Calculated properties

ordered Zn4Al0.5Ga0.5 (C2/m)
functional: r2SCAN
V/N: 14.8 Å³ per atom